Simulation summary

crystal  space group  case  method  remark  surface energy σ [J/m^2]
MnPbTeO6  P312, #149  (11-20)-oriented surface, 5.1 Å thin film  HSE06  not the ground state  0.99
La2RhAs2  P63/mmc, #194  (11-20)-oriented surface, 8.5 Å thin film  rev-vdW-DF2  doubtful: it includes the strain energy of another functional's geometry  1.27